We ran PW91 on ScInO₃ in Cm, no. 8 and found that its calculated minimum direct band gap is 2.359 eV.